Simulation summary

- ZrSiN2O in Cc, with the lattice vectors of GeSiN2O: PBE hole eff. mass (directional harmonic avg.) 1.150 m_0
- Li7TaO6 in R3: PBE calculated band gap E_g 4.62 eV
- SiGe in R-3m, [11-20] axis strained by +2%, remaining dimensions unchanged: GFN1-xTB (tight binding) energy difference ΔE with respect to the unstrained lattice 3.606 meV per atom, σ_uniaxial (tensile > 0) 2.467 GPa
- SrSc2TiO6 in R32: r2SCAN (remark: doubtful) hole eff. mass (directional harmonic avg.) 1.681 m_0
- Ge3SeTe2 in C2/m, at 1 GPa: BLYP calculated smallest direct gap 0.315 eV
- delta-Ni5Ga3, uniaxial strain ∥ [100]: +2%: PBE density of states within about 0.2 eV of the Fermi energy 0.472 states/eV per atom, energy difference ΔE with respect to the unstrained lattice 1.202 meV per atom, σ_uniaxial (tensile > 0) 1.890 GPa
- RbAg3O2 in P-3m1: HSE06@PBE calculated band gap E_g 2.42 eV
- MnCoNi6 in Pmm2: revPBE density of states within about 0.2 eV of the Fermi energy 1.144 states/eV per atom, degree of spin polarisation around E_F -58.01 %, highest spin magnetic moment among all atomic sites 3.050 μB
- HfZrTi2Si8 in Cm, +1% biaxial strain in the (001) plane, other dimensions held: PBE calculated band gap E_g 0.00 eV
- PtPdSn8 in C222, uniaxial strain ∥ [100]: -1%: PET-OMat-S (machine-learned potential) energy difference ΔE with respect to the unstrained lattice 0.528 meV per atom, σ_uniaxial (tensile > 0) -0.665 GPa
- GeSi7 in R3: TPSS density of states within about 0.2 eV of the Fermi energy 0.098 states/eV per atom
- beta1-NiZn in P4/mmm: LAK calculated band gap E_g 0.00 eV
- Ta6O in C2/m, ε_biax = -3% in the (001) plane, all other strains zero: MACE-MPA-0 (machine-learned potential) energy difference ΔE with respect to the unstrained lattice 58.95 meV per atom, mean in-plane stress σ_∥ (positive = tensile) -20.88 GPa
- LuIn2AlO6 in R3: PBEsol C44 71.69 GPa, Voigt-Reuss-Hill Poisson ratio ν_VRH 0.308, polycrystalline P-wave velocity 6.002 km/s, transverse acoustic velocity v_T in polycrystalline form 3.160 km/s, Debye temperature from elastic constants 463.8 K
- YSc2Ga2N5 in Imm2, with the lattice vectors of YSc2In2N5: LDA average nearest-neighbour interatomic distance 2.146 Å, mean bond length between the Ga site and its 6 nearest neighbours 2.304 Å
- antiperovskite Ca3PbO in Pm-3m: AM05 (remark: doubtful) lowest ω_opt(Γ) (< 0 if imaginary) 98.49 cm-1
- GaSb (gallium(III) antimonide), biaxially strained by +0.8% in the (110) plane: revPBE energy difference ΔE with respect to the unstrained lattice 0.825 meV per atom
- BiSbSTe2, sheet: PBE (remark: doubtful) ionization potential 6.45 eV
- CrFeNi2 in Pmmm, +1.6% biaxial strain in the (001) plane: PBE net magnetic moment μ 0.00 μB/atom
- ZnS (zinc(II) sulfide) in P6_3mc, biaxially strained by +1% in the (0001) plane: PBEsol strain perpendicular to the (0001) plane -0.707 %
- Ag3Au3Sn2 in P-6m2: MACE-MPA-0 (machine-learned potential) lowest ω_opt(Γ) (< 0 if imaginary) 28.62 cm-1
- Eu4Zn3Si5 in P-6m2: PBE+U cell volume per atom 23.0 Å³ per atom
- Co2Pt2PdNi in C2/m: WC net magnetic moment μ 0.93 μB/atom
- Ag5InSn2 in Pmm2, at p = 4 GPa: SCAN cell volume per atom 18.8 Å³ per atom